First-principles data

transition-state theory with Eckart tunneling on PBE0-D3(BJ)//ωB97X-D3(BJ) predicts that the gas-phase protolysis Ir(acac)(CO)2 + N2H4 → Ir(NH2NH)(CO)2 + Hacac (Hacac: acetylacetone (enol), acac: acetylacetonate) (remark: the same calculation in ωB97M-V missed its lab check on rates) has a base-10 logarithm of the limiting high-pressure rate constant k∞ in cm³ molecule⁻¹ s⁻¹ at 100 °C of -26.0, a base-10 logarithm of the limiting high-pressure rate constant k∞ in cm³ molecule⁻¹ s⁻¹ at 200 °C of -23.5, a base-10 logarithm of the limiting high-pressure rate constant k∞ in cm³ molecule⁻¹ s⁻¹ at 300 °C of -21.9 and a base-10 logarithm of the limiting high-pressure rate constant k∞ in cm³ molecule⁻¹ s⁻¹ at 400 °C of -20.7.

transition-state theory with Eckart tunneling on r2SCAN-D4//ωB97X-D3(BJ) gives the gas-phase reaction CH3CH2OH + Si(CH3)(OSiH3)3 → CH4 + Si(OSiH3)3(OCH2CH3) (second reactant: a molecular model of a methyl; surface modeled: a low-k organosilicate) (remark: not checked against measurements) a base-10 logarithm of the limiting high-pressure rate constant k∞ in cm³ molecule⁻¹ s⁻¹ at 100 °C of -36.5, a base-10 logarithm of the limiting high-pressure rate constant k∞ in cm³ molecule⁻¹ s⁻¹ at 200 °C of -32.2, a base-10 logarithm of the limiting high-pressure rate constant k∞ in cm³ molecule⁻¹ s⁻¹ at 300 °C of -29.4 and a base-10 logarithm of the limiting high-pressure rate constant k∞ in cm³ molecule⁻¹ s⁻¹ at 400 °C of -27.3.

transition-state theory with Eckart tunneling on r2SCAN-D4//ωB97X-D3(BJ) predicts that the SiCl(CH2)(CH3)2 + H2 abstraction channel of the gas-phase H + SiCl(CH3)3 reaction has a base-10 logarithm of the limiting high-pressure rate constant k∞ in cm³ molecule⁻¹ s⁻¹ at 100 °C of -11.8, a base-10 logarithm of the limiting high-pressure rate constant k∞ in cm³ molecule⁻¹ s⁻¹ at 200 °C of -11.6, a base-10 logarithm of the limiting high-pressure rate constant k∞ in cm³ molecule⁻¹ s⁻¹ at 300 °C of -11.3 and a base-10 logarithm of the limiting high-pressure rate constant k∞ in cm³ molecule⁻¹ s⁻¹ at 400 °C of -11.2.

transition-state theory with Eckart tunneling on PBE0-D3(BJ)//ωB97X-D3(BJ) predicts that the gas-phase reaction HfI4 + Si(OCH3)(OSiH3)3 → Hf(CH3O)I3 + SiI(OSiH3)3 (second reactant: a molecular model of a methoxy group; surface modeled: silica) (remark: not checked against measurements; another of the model's groups binds in the highest saddle, which may lie too low; overstated, as the saddle lies below the reactants) has a base-10 logarithm of the limiting high-pressure rate constant k∞ in cm³ molecule⁻¹ s⁻¹ at 100 °C of -19.3, a base-10 logarithm of the limiting high-pressure rate constant k∞ in cm³ molecule⁻¹ s⁻¹ at 200 °C of -19.0, a base-10 logarithm of the limiting high-pressure rate constant k∞ in cm³ molecule⁻¹ s⁻¹ at 300 °C of -18.7 and a base-10 logarithm of the limiting high-pressure rate constant k∞ in cm³ molecule⁻¹ s⁻¹ at 400 °C of -18.4.

transition-state theory with Eckart tunneling on CCSD(T)//ωB97X-D3(BJ) gives the gas-phase reaction HF + Si(OH)(OSiH3)3 → H2O + SiF(OSiH3)3 (second reactant: a molecular model of a lone silanol; surface modeled: silica) (remark: not checked against measurements) a base-10 logarithm of the limiting high-pressure rate constant k∞ in cm³ molecule⁻¹ s⁻¹ at 100 °C of -26.0, a base-10 logarithm of the limiting high-pressure rate constant k∞ in cm³ molecule⁻¹ s⁻¹ at 200 °C of -23.6, a base-10 logarithm of the limiting high-pressure rate constant k∞ in cm³ molecule⁻¹ s⁻¹ at 300 °C of -21.9 and a base-10 logarithm of the limiting high-pressure rate constant k∞ in cm³ molecule⁻¹ s⁻¹ at 400 °C of -20.7.

transition-state theory with Eckart tunneling on PBE0-D3(BJ)//ωB97X-D3(BJ) predicts that the gas-phase protolysis In(CH3)3 + HCl → In(CH3)2Cl + CH4 (remark: the same calculation in ωB97M-V missed its lab check on rates) has a base-10 logarithm of the limiting high-pressure rate constant k∞ in cm³ molecule⁻¹ s⁻¹ at 100 °C of -13.6, a base-10 logarithm of the limiting high-pressure rate constant k∞ in cm³ molecule⁻¹ s⁻¹ at 200 °C of -13.6, a base-10 logarithm of the limiting high-pressure rate constant k∞ in cm³ molecule⁻¹ s⁻¹ at 300 °C of -13.5 and a base-10 logarithm of the limiting high-pressure rate constant k∞ in cm³ molecule⁻¹ s⁻¹ at 400 °C of -13.5.

transition-state theory with Eckart tunneling on PW6B95-D3(BJ)//ωB97X-D3(BJ) gives the gas-phase oxidative addition Ru(acac)2(CO) + HCl → RuH(acac)2Cl(CO) (acac: acetylacetonate) (remark: the same calculation in ωB97M-V missed its lab check on rates; may be far slower at low pressure) a base-10 logarithm of the limiting high-pressure rate constant k∞ in cm³ molecule⁻¹ s⁻¹ at 100 °C of -22.0, a base-10 logarithm of the limiting high-pressure rate constant k∞ in cm³ molecule⁻¹ s⁻¹ at 200 °C of -20.2, a base-10 logarithm of the limiting high-pressure rate constant k∞ in cm³ molecule⁻¹ s⁻¹ at 300 °C of -19.0 and a base-10 logarithm of the limiting high-pressure rate constant k∞ in cm³ molecule⁻¹ s⁻¹ at 400 °C of -18.1.

transition-state theory with Eckart tunneling on ωB97M-V//ωB97X-D3(BJ) gives the gas-phase silylation Ru(C2H5)Cp(CO)2 + SiHCl3 → Ru(SiCl3)Cp(CO)2 + C2H6 (remark: not checked against measurements; part of the path wasn't followed, so the barrier may be higher) a base-10 logarithm of the limiting high-pressure rate constant k∞ in cm³ molecule⁻¹ s⁻¹ at 100 °C of -36.2, a base-10 logarithm of the limiting high-pressure rate constant k∞ in cm³ molecule⁻¹ s⁻¹ at 200 °C of -31.8, a base-10 logarithm of the limiting high-pressure rate constant k∞ in cm³ molecule⁻¹ s⁻¹ at 300 °C of -28.9 and a base-10 logarithm of the limiting high-pressure rate constant k∞ in cm³ molecule⁻¹ s⁻¹ at 400 °C of -26.8.

transition-state theory with Eckart tunneling on PW6B95-D3(BJ)//ωB97X-D3(BJ) gives the gas-phase oxidative addition of HI to Pt(CH2CHCH2)2 to form PtH(CH2CHCH2)2I (remark: the same calculation in ωB97M-V missed its lab check on rates; may be far slower at low pressure) a base-10 logarithm of the limiting high-pressure rate constant k∞ in cm³ molecule⁻¹ s⁻¹ at 100 °C of -17.2, a base-10 logarithm of the limiting high-pressure rate constant k∞ in cm³ molecule⁻¹ s⁻¹ at 200 °C of -16.4, a base-10 logarithm of the limiting high-pressure rate constant k∞ in cm³ molecule⁻¹ s⁻¹ at 300 °C of -15.8 and a base-10 logarithm of the limiting high-pressure rate constant k∞ in cm³ molecule⁻¹ s⁻¹ at 400 °C of -15.4.

transition-state theory with Eckart tunneling on CCSD(T)//ωB97X-D3(BJ) predicts that the gas-phase abstraction reaction of ZrCl4 with SiCl3 to give ZrCl3 and SiCl4 (remark: not checked against measurements; its basis overbinds saddles with such heavy atoms, so the barrier is probably too low) has a base-10 logarithm of the limiting high-pressure rate constant k∞ in cm³ molecule⁻¹ s⁻¹ at 100 °C of -18.8, a base-10 logarithm of the limiting high-pressure rate constant k∞ in cm³ molecule⁻¹ s⁻¹ at 200 °C of -18.0, a base-10 logarithm of the limiting high-pressure rate constant k∞ in cm³ molecule⁻¹ s⁻¹ at 300 °C of -17.4 and a base-10 logarithm of the limiting high-pressure rate constant k∞ in cm³ molecule⁻¹ s⁻¹ at 400 °C of -17.0.

transition-state theory with Eckart tunneling on CCSD(T)//ωB97X-D3(BJ) gives the gas-phase abstraction reaction of WF6 with CH3 to give WF5 and CH3F (remark: not checked against measurements; strong spin-orbit coupling is left out; its basis overbinds saddles with such heavy atoms, so the barrier is probably too low) a base-10 logarithm of the limiting high-pressure rate constant k∞ in cm³ molecule⁻¹ s⁻¹ at 100 °C of -24.4, a base-10 logarithm of the limiting high-pressure rate constant k∞ in cm³ molecule⁻¹ s⁻¹ at 200 °C of -21.7, a base-10 logarithm of the limiting high-pressure rate constant k∞ in cm³ molecule⁻¹ s⁻¹ at 300 °C of -19.8 and a base-10 logarithm of the limiting high-pressure rate constant k∞ in cm³ molecule⁻¹ s⁻¹ at 400 °C of -18.5.

transition-state theory with Eckart tunneling on PBE0-D3(BJ)//ωB97X-D3(BJ) predicts that the vapor-phase conversion of TiI4 and Al(CH3)3 into Ti(CH3)I3 and Al(CH3)2I by exchange of ligands (remark: not checked against measurements; one step's saddle wasn't found in DFT; overstated, as the saddle lies below the reactants) has a base-10 logarithm of the limiting high-pressure rate constant k∞ in cm³ molecule⁻¹ s⁻¹ at 100 °C of -14.1, a base-10 logarithm of the limiting high-pressure rate constant k∞ in cm³ molecule⁻¹ s⁻¹ at 200 °C of -14.2, a base-10 logarithm of the limiting high-pressure rate constant k∞ in cm³ molecule⁻¹ s⁻¹ at 300 °C of -14.2 and a base-10 logarithm of the limiting high-pressure rate constant k∞ in cm³ molecule⁻¹ s⁻¹ at 400 °C of -14.1.

transition-state theory with Eckart tunneling on r2SCAN-D4//ωB97X-D3(BJ) gives the vapor-phase conversion of BCl3 and BH3 into BHCl2 and BH2Cl by exchange of ligands (remark: not checked against measurements; overstated, as the saddle lies below the reactants) a base-10 logarithm of the limiting high-pressure rate constant k∞ in cm³ molecule⁻¹ s⁻¹ at 100 °C of -11.2, a base-10 logarithm of the limiting high-pressure rate constant k∞ in cm³ molecule⁻¹ s⁻¹ at 200 °C of -11.5, a base-10 logarithm of the limiting high-pressure rate constant k∞ in cm³ molecule⁻¹ s⁻¹ at 300 °C of -11.7 and a base-10 logarithm of the limiting high-pressure rate constant k∞ in cm³ molecule⁻¹ s⁻¹ at 400 °C of -11.8.

transition-state theory with Eckart tunneling on ωB97M-V//ωB97X-D3(BJ) gives the vapor-phase conversion of GeCl4 and SiH2I2 into GeCl3I and SiH2ClI by exchange of ligands (remark: not checked against measurements) a base-10 logarithm of the limiting high-pressure rate constant k∞ in cm³ molecule⁻¹ s⁻¹ at 100 °C of -36.0, a base-10 logarithm of the limiting high-pressure rate constant k∞ in cm³ molecule⁻¹ s⁻¹ at 200 °C of -31.5, a base-10 logarithm of the limiting high-pressure rate constant k∞ in cm³ molecule⁻¹ s⁻¹ at 300 °C of -28.6 and a base-10 logarithm of the limiting high-pressure rate constant k∞ in cm³ molecule⁻¹ s⁻¹ at 400 °C of -26.6.

transition-state theory with Eckart tunneling on r2SCAN-D4//ωB97X-D3(BJ) gives the vapor-phase conversion of WCl5 and Zn(C2H5)2 into W(C2H5)Cl4 and Zn(C2H5)Cl by exchange of ligands (remark: not checked against measurements; overstated, as the saddle lies below the reactants; strong spin-orbit coupling is left out) a base-10 logarithm of the limiting high-pressure rate constant k∞ in cm³ molecule⁻¹ s⁻¹ at 100 °C of -13.0, a base-10 logarithm of the limiting high-pressure rate constant k∞ in cm³ molecule⁻¹ s⁻¹ at 200 °C of -13.6, a base-10 logarithm of the limiting high-pressure rate constant k∞ in cm³ molecule⁻¹ s⁻¹ at 300 °C of -14.0 and a base-10 logarithm of the limiting high-pressure rate constant k∞ in cm³ molecule⁻¹ s⁻¹ at 400 °C of -14.2.

transition-state theory with Eckart tunneling on PW6B95-D3(BJ)//ωB97X-D3(BJ) predicts that the gas-phase abstraction reaction of SiH(CH3)3 with OH to give SiH(CH2)(CH3)2 and H2O has a base-10 logarithm of the limiting high-pressure rate constant k∞ in cm³ molecule⁻¹ s⁻¹ at 100 °C of -11.5, a base-10 logarithm of the limiting high-pressure rate constant k∞ in cm³ molecule⁻¹ s⁻¹ at 200 °C of -11.7, a base-10 logarithm of the limiting high-pressure rate constant k∞ in cm³ molecule⁻¹ s⁻¹ at 300 °C of -11.8 and a base-10 logarithm of the limiting high-pressure rate constant k∞ in cm³ molecule⁻¹ s⁻¹ at 400 °C of -11.8.

transition-state theory with Eckart tunneling on ωB97M-V//ωB97X-D3(BJ) gives the gas-phase reaction MoOF4 + Si(NH2)4 → MoO(NH2)F3 + SiF(NH2)3 (second reactant: a molecular model of an amino group; surface modeled: silicon nitride) (remark: not checked against measurements; overstated, as the saddle lies below the reactants) a base-10 logarithm of the limiting high-pressure rate constant k∞ in cm³ molecule⁻¹ s⁻¹ at 100 °C of -13.7, a base-10 logarithm of the limiting high-pressure rate constant k∞ in cm³ molecule⁻¹ s⁻¹ at 200 °C of -13.9, a base-10 logarithm of the limiting high-pressure rate constant k∞ in cm³ molecule⁻¹ s⁻¹ at 300 °C of -14.1 and a base-10 logarithm of the limiting high-pressure rate constant k∞ in cm³ molecule⁻¹ s⁻¹ at 400 °C of -14.1.

transition-state theory with Eckart tunneling on PBE0-D3(BJ)//ωB97X-D3(BJ) gives the gas-phase oxidative addition of H2 to Co(CO)3 to form CoH2(CO)3 (remark: the same calculation in ωB97M-V missed its lab check on rates; a lower saddle may exist; may be far slower at low pressure) a base-10 logarithm of the limiting high-pressure rate constant k∞ in cm³ molecule⁻¹ s⁻¹ at 100 °C of -16.8, a base-10 logarithm of the limiting high-pressure rate constant k∞ in cm³ molecule⁻¹ s⁻¹ at 200 °C of -15.7, a base-10 logarithm of the limiting high-pressure rate constant k∞ in cm³ molecule⁻¹ s⁻¹ at 300 °C of -14.9 and a base-10 logarithm of the limiting high-pressure rate constant k∞ in cm³ molecule⁻¹ s⁻¹ at 400 °C of -14.4.

transition-state theory with Eckart tunneling on ωB97M-V//ωB97X-D3(BJ) gives the gas-phase insertion SiH(N(CH3)2)3 + SiH2 → CH3N(CH3)Si(N(CH3)2)(SiH3)N(CH3)CH3 (remark: this method missed its lab check on rates; in ωB97M-V at 300 °C it's limited by collisions, so only an upper bound; overstated, as the saddle lies below the reactants; may be far slower at low pressure) a base-10 logarithm of the limiting high-pressure rate constant k∞ in cm³ molecule⁻¹ s⁻¹ at 100 °C of -9.4, a base-10 logarithm of the limiting high-pressure rate constant k∞ in cm³ molecule⁻¹ s⁻¹ at 200 °C of -9.3, a base-10 logarithm of the limiting high-pressure rate constant k∞ in cm³ molecule⁻¹ s⁻¹ at 300 °C of -9.3 and a base-10 logarithm of the limiting high-pressure rate constant k∞ in cm³ molecule⁻¹ s⁻¹ at 400 °C of -9.5.

transition-state theory with Eckart tunneling on PBE0-D3(BJ)//ωB97X-D3(BJ) predicts that the gas-phase abstraction Ru(cymene)(tmm) + OH → Ru(cyclo[C(CH(CH3)2)CHCHC(CH2)CHCH])(tmm) + H2O (cymene: p-cymene, tmm: trimethylenemethane) (remark: not checked against measurements; overstated, as the saddle lies below the reactants) has a base-10 logarithm of the limiting high-pressure rate constant k∞ in cm³ molecule⁻¹ s⁻¹ at 100 °C of -9.3, a base-10 logarithm of the limiting high-pressure rate constant k∞ in cm³ molecule⁻¹ s⁻¹ at 200 °C of -9.5, a base-10 logarithm of the limiting high-pressure rate constant k∞ in cm³ molecule⁻¹ s⁻¹ at 300 °C of -10.0 and a base-10 logarithm of the limiting high-pressure rate constant k∞ in cm³ molecule⁻¹ s⁻¹ at 400 °C of -10.5.

transition-state theory with Eckart tunneling on r2SCAN-D4//ωB97X-D3(BJ) gives the gas-phase addition MoOCl4 + BH3 → MoH(BH2O)Cl4 (remark: not checked against measurements; one step's saddle wasn't found in DFT; may be far slower at low pressure) a base-10 logarithm of the limiting high-pressure rate constant k∞ in cm³ molecule⁻¹ s⁻¹ at 100 °C of -12.7, a base-10 logarithm of the limiting high-pressure rate constant k∞ in cm³ molecule⁻¹ s⁻¹ at 200 °C of -12.8, a base-10 logarithm of the limiting high-pressure rate constant k∞ in cm³ molecule⁻¹ s⁻¹ at 300 °C of -12.7 and a base-10 logarithm of the limiting high-pressure rate constant k∞ in cm³ molecule⁻¹ s⁻¹ at 400 °C of -12.7.

transition-state theory with Eckart tunneling on r2SCAN-D4//ωB97X-D3(BJ) gives the gas-phase reaction Al(CH3CH(CH3)O)(CH3)2 + cyclo[OSiH2OSiH2OSiH2OSiH2] → Al(OSiH2OSiH2OSiH2OSiH2CH3)(CH3CH(CH3)O)(CH3) (second reactant: a molecular model of a siloxane ring of four Si; surface modeled: silica) (remark: not checked against measurements) a base-10 logarithm of the limiting high-pressure rate constant k∞ in cm³ molecule⁻¹ s⁻¹ at 100 °C of -21.4, a base-10 logarithm of the limiting high-pressure rate constant k∞ in cm³ molecule⁻¹ s⁻¹ at 200 °C of -20.6, a base-10 logarithm of the limiting high-pressure rate constant k∞ in cm³ molecule⁻¹ s⁻¹ at 300 °C of -20.1 and a base-10 logarithm of the limiting high-pressure rate constant k∞ in cm³ molecule⁻¹ s⁻¹ at 400 °C of -19.6.

transition-state theory with Eckart tunneling on CCSD(T)//ωB97X-D3(BJ) gives the vapor-phase conversion of HfCl4 and SiH2Cl2 into HfHCl3 and SiHCl3 by exchange of ligands (remark: not checked against measurements; a lower saddle may exist; its basis overbinds saddles with such heavy atoms, so the barrier is probably too low) a base-10 logarithm of the limiting high-pressure rate constant k∞ in cm³ molecule⁻¹ s⁻¹ at 100 °C of -31.3, a base-10 logarithm of the limiting high-pressure rate constant k∞ in cm³ molecule⁻¹ s⁻¹ at 200 °C of -27.9, a base-10 logarithm of the limiting high-pressure rate constant k∞ in cm³ molecule⁻¹ s⁻¹ at 300 °C of -25.6 and a base-10 logarithm of the limiting high-pressure rate constant k∞ in cm³ molecule⁻¹ s⁻¹ at 400 °C of -24.0.

transition-state theory with Eckart tunneling on PBE0-D3(BJ)//ωB97X-D3(BJ) predicts that the vapor-phase conversion of Ta(CH3)3Cl2 and Si2H6 into TaH(CH3)2Cl2 and CH3SiH2SiH3 by exchange of ligands (remark: not checked against measurements) has a base-10 logarithm of the limiting high-pressure rate constant k∞ in cm³ molecule⁻¹ s⁻¹ at 100 °C of -30.1, a base-10 logarithm of the limiting high-pressure rate constant k∞ in cm³ molecule⁻¹ s⁻¹ at 200 °C of -26.9, a base-10 logarithm of the limiting high-pressure rate constant k∞ in cm³ molecule⁻¹ s⁻¹ at 300 °C of -24.8 and a base-10 logarithm of the limiting high-pressure rate constant k∞ in cm³ molecule⁻¹ s⁻¹ at 400 °C of -23.3.